rhombohedral RbLiTa2O6 in R3m, No. 160; PBE; calculated electronic band gap 2.72 eV
monoclinic TaNb2C3 in P2/m, No. 10; r2SCAN; calculated electronic band gap 0.00 eV